ωB97M-V without VV10//ωB97X-D3(BJ) gives gaseous Sc(SMe)3 (name: tris(methanethiolato)scandium) (remark: not checked against measurements) an orientationally averaged static electronic polarizability of 20.9 Å3. LAK on r2SCAN geometries gives an O atom (bonded to 1 In and 2 Ga; 2.72 Å from the defect) at an O vacancy holding two H (charge +2; as one H on metal and a hydroxyl; the missing O was bonded to 1 In and 2 Ga; nearest metals Ga at 1.8 Å, Ga at 1.9 Å, In at 2.5 Å, Ga at 3.2 Å and Ga at 3.6 Å) in indium gallium oxide (amorphous, 1 In per 5 Ga) (remark: such values missed their lab check; a learned potential made the glass) a ¹⁷O quadrupolar coupling constant C_Q of 4.12 MHz. r2SCAN meta-GGA gives a Ga atom (bonded to 4 O; 3.05 Å from the defect) at interstitial H (charge +1; as a hydroxyl; nearest metals In at 2.7 Å, In at 2.8 Å, Zn at 2.8 Å, Zn at 2.8 Å and Ga at 3.1 Å) in amorphous In-Ga-Zn-O (In:Ga:Zn = 2:1:3) (remark: such values missed their lab check; a learned potential made the glass; includes a lasting rearrangement of the glass; the sign means little, as η is near 1) a ⁷¹Ga quadrupolar coupling constant C_Q of 12.7 MHz and an asymmetry parameter of the nuclear quadrupole interaction of 0.95. rev-vdW-DF2 on r2SCAN+rVV10 geometries predicts that the reaction As-Se + H2 → As-H + H-Se of one molecule with one As-Se bond in glassy As2Se3 (site selected for a low-lying product state, As–Se distance 2.52 Å, first shell of 3 Se for the attacked As and 2 As for the leaving Se, As–Se–As = 87°) (remark: barely checked against measurements; a learned potential made the glass; probably about 0.2 eV too low, to judge by coupled cluster on molecules) has a relative TS energy ΔE_TS (w.r.t. the gas-phase reactant and guest-free glass) of 1.28 eV and an energy barrier relative to the most stable pre-reaction complex at the bond of 1.27 eV. HSE06 hybrid DFT predicts that F on N's site with added H near the interface of Si3N4 on the polar faces of GaN (distance from interface 1 1.2 Å, within GaN, (0001) Ga-face in contact with Si3N4) (remark: one site in one model; its depth differs with its charge) has a net spin polarization N↑ − N↓ in charge state +2 of 1 μB and a highest Hirshfeld atomic spin density, on Ga, q = +2 of 0.39 μB. r2SCAN meta-GGA predicts that Zn2SnO4 (P4122) with Sb replacing 12.5% of the Zn atoms, i.e. 3.1×10²¹ Sb atoms per cm³ (periodically repeated neutral dopants, site with 4 O neighbors and point symmetry 2, r2SCAN lattice constants of the pristine host, no SOC) (remark: not checked against measurements; its carriers are neither clearly free nor bound) has a doping shift ΔE_v of the lowest-energy component of the split VB edge of -0.236 eV, a spectral weight of the lowest sublevel of the split valence band edge of 24 %, an energy of the second-lowest VBM-derived level in the doped crystal relative to the undoped VBM of -0.177 eV, a spectral weight in the next-to-lowest level arising from valence band edge splitting of 7 %, a change on doping of the energy of the third-lowest level split off the valence band edge of -0.013 eV and a third-lowest split VB-edge level spectral weight of 11 %. HSE06 hybrid DFT predicts that the point defect Cr_{La} in hexagonal La2O3 [P-3m1] (N↑ − N↓ equivalent to 5 μB at q = -2 and 4 μB at q = -3) (remark: one charge is never the lowest (negative U); the spin is unsure; it has rearranged away from the named sites; from an extrapolated curve; such values missed their lab check) has a relaxation energy in charge state -3, from the equilibrium geometry of charge state -2 of 0.98 eV and an electron–phonon coupling strength (Huang–Rhys factor) in charge state -3, from the geometry of charge state -2 of 56. PBE0-D3(BJ)/SMD//B3LYP-D4 gives the Hf-O bond of Hf(OH)3-OTi(OH)3 (model cluster of doped or mixed HfO2) cleaved in water by HF (3 additional explicit water molecules, 1 M etchant, alternative to the lowest pathway found, incoming group binds to the metal first) (remark: this method missed its lab check; the metal has fewer neighbors than in many solids, so may react far more easily than its film; the metal may hold too few waters; ωB97M-V's barriers on metals are below measured ones; forms with a further bridge, which can be much lower, were left out) an overall free-energy barrier ΔG‡ (25 °C, largest climb from the reactants or any earlier minimum) of 84.4 kJ/mol. DD-PBE0 on HSE06 geometries gives the F_{C}-Ge_{Si} complex in 4H-SiC (4H polytype, charge 0, spin 1/2, on the hexagonal site of Si and the quasi-cubic site of C, about C1 symmetry, nucleus: Si with 3 C at 1.83 to 1.85 Å and 1 Si at 2.65 Å, with the most spin) a N↑ − N↓ in the atom's Voronoi cell of 0.354 electrons. RPBE//rev-vdW-DF2 gives the H2 adsorbate on the Ir(111) slab with a pre-existing adlayer of 1.2 Cp rings/nm² (surface cell area 1.61 nm²) (remark: the same calculation in rev-vdW-DF2 missed its lab check on clean surfaces; the clean surface's cell may differ in width) an E_ads − E_ads(clean surface), positive if weaker of -0.01 eV. HISS predicts that an O vacancy with added NH near the HfO2/Si(001) interface (depth 0.3 Å into a-HfO2 above interface 1, the upper Si(001) face) (remark: one site in one model; a metastable level in HSE06; the passivant doesn't stay bonded at the defect; its rebonding leaves an atom further out short of a bond; the same calculation in HSE06 missed its lab check) has an E(-1/-2) − E_V, with E_V of Si of 0.64 eV. r2SCAN meta-GGA predicts that the point defect Os_{Zn} in ZnO (overall spin moment 2 μB when the defect charge is +2, 3 μB when it is +1, metastable arrangement when it is +2) (remark: a lower electronic state was found; the spin is unsure; from an extrapolated curve; such values missed their lab check) has a relaxation energy in charge state +1, from the equilibrium geometry of charge state +2 of 1.07 eV and an electron–phonon coupling strength (Huang–Rhys factor) in charge state +1, from the geometry of charge state +2 of 48. HSE06 on r2SCAN geometries gives a Ga atom (neighbours O at 1.81, 1.84 and 1.86 Å; nearest metal Ga at 2.73 Å; 1.86 Å from the defect) with the most spin in its sphere at an O vacancy with one H 2.2 Å away (charge 0; as H on metal; the missing O was bonded to 2 Ga and 1 Zn; the metals nearest to the vacant site are Ga at 1.8 Å, Ga at 2.0 Å, Zn at 2.4 Å, Ga at 3.1 Å and Ga at 3.1 Å) in amorphous Ga-Zn oxide (Ga:Zn = 5:1) (remark: a learned potential made the glass; this form is never the stable one in HSE06) a s-channel spin population in the atom's projector augmented-wave sphere of 0.053 electrons, an on-site p spin magnetisation within the PAW radius of 0.094 electrons and a n_d↑ − n_d↓ in the atom's PAW sphere of 0.019 electrons. HSE06 hybrid DFT gives the point defect Ag_{Hf} in ordered Hf0.5Zr0.5O2 [Pc] (polar orthorhombic phase, Hf and Zr in alternate (001) planes, charge -2, spin 1/2, about C1 symmetry, nucleus: O with 2 Zr at 2.12 to 2.19 Å, 1 Hf at 2.19 Å and 1 Ag at 2.21 Å, 2.21 Å from the atom with the most spin) a ¹⁷O A-tensor eigenvalue of smallest magnitude of -28.9 MHz, an oxygen-17 hyperfine interaction tensor eigenvalue with the middle absolute value of -29.0 MHz, a ¹⁷O A-tensor eigenvalue of largest magnitude of -74.0 MHz and a core contribution to the ¹⁷O Fermi contact term of 12.2 MHz. r2SCAN with semicore states gives an O atom (bonded to 3 In at 2.06 to 2.15 Å) in amorphous In-Ga-Zn oxide (In:Ga:Zn = 3:2:1) (defect-free, quenched sample 8) (remark: such values missed their lab check; a learned potential made the glass) a ¹⁷O quadrupolar coupling constant C_Q of -4.41 MHz. DD-RSH-CAM gives Cl on Sb's site in GaAlSb2 [P-4m2] (an ordered alloy) (remark: spin-orbit coupling matters here, and is left out; a charge may not be stable) an acceptor level (0/-1) above E_v of 1.12 eV and an acceptor level (0/-1) below E_c of 0.04 eV.